monoclinic NbTaAgLiO6 (space group C2, monoclinic); PBE (remark: doubtful: the cell and its end members may not have kept one structure); mixing energy relative to Li2TaNbO6 and Ag2TaNbO6 in the C2 structure 24.83 meV atom⁻¹